Experimentally, ScAl3 (Pm-3m) has a bulk modulus of 99 GPa (L1_2, 298 K). When L12 scandium trialuminide is calculated with r2SCAN, the B_0 is 94 GPa. When titanium mononitride is calculated with RPBE, the average DOS within approximately ±0.2 eV of the Fermi level is 0.437 states/eV per atom and the average electron speed at the Fermi level is 6.886 10⁵ m/s. We ran r2SCAN on cubic perovskite NbBaO3 in Pm-3m, #221 (remark: doubtful: two programs disagree under PBEsol) and found that its B_0 is 185 GPa. We ran MACE-MPA-0+D3(BJ) (machine-learned potential) on NbTaO5 in Cm, #8 and found that its average volume per atom is 14.3 Å³ per atom. We ran LAK on MoCrC2 in P63/mmc (remark: doubtful: the average over energy may be far from the value at the Fermi level itself, and can even change the other way) and found that its average DOS within approximately ±0.2 eV of the Fermi level is 0.291 states/eV per atom. We ran PBEsol on half-Heusler TiCoSb in F-43m (-1% biaxial strain in the (111) plane) and found that its average volume per atom is 16.2 Å³ per atom. When CdSiCS in P3m1, #156 is calculated with GW (G0W0 from PBEsol), the calculated lowest direct band-gap energy E_dir is 1.731 eV. When a sheet of TlGaSeTe is calculated with PBEsol (remark: doubtful), the CBM depth below vacuum is 3.90 eV. When ZnHgSeTe in R3m is calculated with HSE06, the calculated lowest direct band-gap energy E_dir is 0.284 eV. We ran AM05 on AlGaSe3 in R-3c, #167 and found that its calculated E_gap is 0.00 eV. We ran PBEsol on GeInGaS4 in I-4m2, #119 (cell parameters taken from GeBiGaS4) and found that its calculated E_gap is 0.00 eV. We ran PBEsol on Cs2SeBr6 in Fm-3m (+1.2% uniaxial strain along [111]) and found that its average volume per atom is 34.1 Å³ per atom.